Calculated properties

2H-MoSe2 in P63/mmc, No. 194, boron at the selenium position
functional: DD-RSH-CAM
ZPL energy for electron capture by the 0 charge state: 1.14 eV
relaxation energy for electron capture in charge state 0: 0.08 eV
average phonon energy for electron capture in charge state 0: 53 meV
Huang–Rhys factor S (lower bound, electron capture, q = 0): 1.6
classical electron capture barrier for charge state 0: 3.34 eV
PL peak position for radiative electron capture by the 0 charge state: 1.05 eV

the reaction SiHI* → SiH* + I* on Si-terminated IrSi(011) (axes b < a < c)
functional: RPBE//rev-vdW-DF2
remark: not checked against measurements
surface reaction energy ΔE, each adsorbate in its own cell: -0.09 eV

amorphous phase of In-Ga-Zn-O with 2:1:1 cation stoichiometry, O atom (bonded to 3 In and 1 Ga; 3.92 Å from the defect) at interstitial H (charge +1; as a hydroxyl; nearest metals In at 2.6 Å, Ga at 2.6 Å, In at 2.6 Å, Ga at 2.6 Å and In at 2.9 Å)
functional: HSE06 on r2SCAN geometries
remark: such values missed their lab check; a learned potential made the glass; includes a lasting rearrangement of the glass
¹⁷O quadrupolar coupling constant C_Q: -2.33 MHz

non-crystalline HfAl2O5, reaction Al-O + HF → Al-F + H-O of one molecule with one Al-O bond, at one 1.74 Å bond picked as typical, with the attacked Al bonded to 4 O, and the leaving O to 3 Al at angles of 111° and 133° to the bond
functional: rev-vdW-DF2 on r2SCAN+rVV10 geometries
remark: the same calculation in r2SCAN+rVV10 missed its lab check on reaction energies; a learned potential made the glass; other bonds change too; the search is unsure in glasses with a metal; the molecule splits at another bond first; the attacked bond doesn't fully break
E(product) − E(empty glass) − E(free molecule): -0.01 eV

the reaction MoI4(g) + 3 SiH4(g) → MoSi2(s) + SiI4(g) + 6 H2(g)
functional: ωB97M(2) with measured sublimation enthalpies and rev-vdW-DF2's formation energy of the solid
remark: the same calculation in ωB97M-V missed its lab check
ΔHr at 298 K: -4.01 eV

the Σ35 (513)[11-2] symmetric tilt grain boundary in fcc Ir
functional: RPBE
remark: the same calculation in r2SCAN missed its lab check
grain boundary energy per unit area: 1.489 J/m^2

gas-phase electron-impact dissociative ionization SiCl3(OH) + e⁻ → OH⁺ + SiCl3 + 2e⁻
functional: B2GP-PLYP-D3(BJ)//ωB97X-D3(BJ)
remark: not checked against measurements
thermodynamic threshold (T = 0 K): 18.39 eV

a-Ta2O5 with 4.7 OH/nm², reaction O-H* + Zr(NMe2)4 → O-Zr(NMe2)3* + HNMe2 (first ligand exchange), 1.27 nm² cell
functional: r2SCAN+rVV10
remark: this method missed its lab check on barriers; a barrierless path may exist; a lower path may exist; one patch of a glass that a learned potential made; other bonds change too
Ea,overall incl. desorption (largest energy increase from any state to a later one): 0.41 eV

gas-phase dissociative electron attachment e⁻ + BMe2(OMe) → BMe(OMe)⁻ + CH3
functional: CCSD(T)//ωB97X-D3(BJ)
remark: not checked against measurements
thermodynamic threshold (T = 0 K): 4.11 eV

amorphous phase of In-Ga-Zn-O with 4:1:1 cation stoichiometry, In atom (with a share of the trapped electrons; neighbours O at 2.10, 2.11, 2.11, 2.15 and 2.53 Å; nearest metal In at 2.88 Å; 6.21 Å from the defect) at interstitial H (charge -1; as a hydroxyl; nearest metals Zn at 2.2 Å, In at 2.4 Å, In at 2.6 Å, Ga at 2.7 Å and Zn at 3.2 Å)
functional: LAK ΔSCF on r2SCAN geometries
remark: not checked against measurements; a learned potential made the glass; the structure isn't a minimum in HSE06; metals trap two of the electrons, and in HSE06 such forms are almost never as stable as charge +1; includes a lasting rearrangement of the glass; without the cell's charged background, about 0.2 eV higher per unit of positive charge
XPS chemical shift ΔEb of the In 3d level relative to its mean in the defect-free film: -0.41 eV

Ni/Si-terminated NiSi(111) with adsorbed Ni(CO)4
functional: RPBE//rev-vdW-DF2
remark: the same calculation in rev-vdW-DF2 missed its lab check; some starts fell apart, so it may be short-lived
adsorption energy, with more negative values meaning stronger binding: 0.50 eV
energy of formation from Ni(s), CH4(g), H2O(g) and H2(g): 8.72 eV

Mo(cyclo[C(CHCH3)CHCHCHCHCH])(ads) on molybdenum (321)
functional: optB88-vdW//rev-vdW-DF2
remark: the same calculation in rev-vdW-DF2 missed its lab check
ΔEf (vs. Mo(s), CH4(g), H2(g)): 5.44 eV

one Pb atom on a free-standing graphene membrane from which one C atom has been removed
functional: RPBE on r2SCAN+rVV10 geometries
remark: not checked against measurements
activation energy for penetration of the sheet from the site where it lands: 6.17 eV

SrPd3O4 in Pm-3n, No. 223, r2SCAN structure
functional: r2SCAN + spin-orbit coupling + Boltzmann transport with a constant mean free path
remark: not checked against measurements; it has a gap, or nearly one, in some functional, so may be no metal
transverse Lorentz-force magnetoresistance Δρ/ρ (mean over three axes, B × MFP = 100 T nm): 4.3 %
transverse Lorentz-force magnetoresistance Δρ/ρ (mean over three axes, B × MFP = 1000 T nm): 140 %
orbital Δρ∥/ρ0 averaged over three axes at Bℓ = 100 T·nm: 1.2 %
orbital Δρ∥/ρ0 averaged over three axes at Bℓ = 1000 T·nm: 17 %

free-standing (011) slab of polar orthorhombic (Pca21) HfO2 with 4 cation layers, polar axis c, with 1 × (OH⁻ added on the positive face and H⁺ added on the negative face) per 37 Å² cell
functional: one-shot HSE06 on r2SCAN+rVV10 orbitals and geometries
remark: not checked against measurements
surface energy σ (mean of both faces, relative to the crystal and free H2O at 0 K): 1.0 J/m^2
excess energy over the bulk monoclinic (P21/c) polymorph and free H2O molecules at 0 K: 665.7 meV per cation
total energy of the corresponding bulk phase relative to the bulk m-phase (P21/c): 71.9 meV per cation
ΔE_rxn per pair of charges added to the faces (clean-slab reference, H2O consumed, exothermic if negative): -3.217 eV

hydroxylated α-Al2O3(0001) surface with 15.3 bridging OH groups per nm², surface Al atom (bonded to 5 O; 1.3 Å below the adsorbate-free surface's top heavy atom) beside intact adsorbed SnBr4, coverage 0.73 per nm²
functional: r2SCAN ΔSCF on r2SCAN+rVV10 geometries
remark: its lab check passed, but had no case like this; a bond of the surface opens
Al 2p3/2 BE shift from the substrate signal: 0.49 eV
initial-state contribution to the Al 2p3/2 core-level shift relative to the substrate peak: 0.36 eV
final-state (screening) contribution to the Al 2p3/2 binding energy shift from the substrate line: 0.13 eV